With r2SCAN molecular dynamics, we obtain for the recoil ejection of HfS from the surface of reconstructed bare m-HfO2 (001) doped with S on O sites (11.4 nm⁻²) (outward-normal kick to the whole HfS group incl. shared ligands, 2 Hf-O, 4 Hf-S and 2 S-Hf bonds to the surface, Hf 1.36 Å below the highest atom, 1.06 nm² cell, 0 K, one trajectory, 19.54 eV recoil) a gain in potential energy (at 13.79 fs) of 1.83 eV, a gain in potential energy (at 25.1 fs) of 3.46 eV, a gain in potential energy (at 39.41 fs) of 4.62 eV, a gain in potential energy (at 54.77 fs) of 6.13 eV, a gain in potential energy (at 70.55 fs) of 7.45 eV and a gain in potential energy (at 86.11 fs) of 8.86 eV.

Calculations on one impact of a neutral 25 eV Ar atom on β-Si3N4(0001) with 6.0 NH2 and 6.0 NH per nm², after adding 2.7 HCl per nm² (incident along the normal, aimed at a point 0.1 Å from the highest Si atom, on a line that passes 1.66 Å from H 4.3 Å above the top and 1.73 Å from N 3.3 Å above the top, slab at 0 K, depths below the host's highest atom, negative above it) with r2SCAN molecular dynamics (remark: the total energy wasn't well conserved; one trajectory, not a mean) yield a gain in potential energy (at 335.2 fs) of 7.01 eV and a gain in potential energy (at 376 fs) of 5.69 eV.

With r2SCAN molecular dynamics, we obtain for one impact of a neutral 25 eV Xe atom on initially bare Si(100), with buckled dimers (p(2×2)), after adding 13.5 F per nm² (incident along the normal, on a line that passes 0.72 Å from F 1.0 Å above the top and 1.81 Å from Si 0.2 Å below the top, slab at 0 K, depths below the host's highest atom, negative above it) (remark: the total energy wasn't well conserved; one trajectory, not a mean) a gain in potential energy (at 1.3 fs) of -0.01 eV, a gain in potential energy (at 11.6 fs) of 0.08 eV, a gain in potential energy (at 22.4 fs) of 0.94 eV, a gain in potential energy (at 33.6 fs) of 4.16 eV, a gain in potential energy (at 38.6 fs) of 5.29 eV and a gain in potential energy (at 47.7 fs) of 5.06 eV.

With r2SCAN molecular dynamics, we obtain for one impact of a neutral 25 eV Ar atom on Ge(100)-(2×1) surface with all dimers doubly occupied by Cl (one per dimer atom) (incident along the surface normal, on a trajectory passing 0.71 Å from the Ge atom 2.6 Å below the top and 1.29 Å from the Ge atom 4.0 Å below the top, substrate at 0 K, depth measured down from the topmost host atom, negative above it) (remark: one trajectory, not a mean) a gain in potential energy (at 37.6 fs) of 0.89 eV, a gain in potential energy (at 43.7 fs) of 1.70 eV, a gain in potential energy (at 61.6 fs) of 17.67 eV, a gain in potential energy (at 120.4 fs) of 10.77 eV, a gain in potential energy (at 174.4 fs) of 15.98 eV and a gain in potential energy (at 228.4 fs) of 16.48 eV.

Calculations on one impact of a neutral 50 eV Ar atom on Si0.5Ge0.5(100)-(2×1), with one Cl on each dimer atom (incident along the normal, aimed at a point 0.1 Å from the highest atom, which is Cl, on a line that passes 0.10 Å from Cl 2.0 Å above the top and 0.75 Å from Ge at the top, slab at 0 K, depths below the host's highest atom, negative above it) with r2SCAN molecular dynamics (remark: one trajectory, not a mean) yield a gain in potential energy (at 0.8 fs) of -0.01 eV, a gain in potential energy (at 5 fs) of 0.07 eV, a gain in potential energy (at 9.2 fs) of 1.06 eV, a gain in potential energy (at 13.5 fs) of 7.47 eV, a gain in potential energy (at 18.8 fs) of 26.58 eV and a gain in potential energy (at 20 fs) of 25.56 eV.

With r2SCAN molecular dynamics, we obtain for the recoil ejection of O from the surface of O-modified Al(111) (10.9 O nm⁻² added to the bare surface) (single trajectory, O bonded to 3 Al atoms of the slab and 0.02 Å lower than the highest atom, given 10.81 eV of kinetic energy along the outward normal, 0.83 nm² supercell, T = 0 K) a gain in potential energy (at 57.97 fs) of 8.71 eV and a gain in potential energy (at 73.2 fs) of 8.87 eV.

With r2SCAN molecular dynamics, we obtain for the recoil ejection of H from the surface of H-modified Mo(110) (28.6 H nm⁻² added to the bare surface) (outermost H atom with 1 H-Mo bond to the surface, 2.838 eV recoil along the outward surface normal, 0.84 nm² cell, 0 K, single trajectory) a gain in potential energy (at 2.45 fs) of 0.91 eV, a gain in potential energy (at 5.79 fs) of 2.00 eV, a gain in potential energy (at 10.91 fs) of 2.43 eV, a gain in potential energy (at 18.14 fs) of 2.58 eV, a gain in potential energy (at 28.68 fs) of 2.61 eV and a gain in potential energy (at 40.38 fs) of 2.62 eV.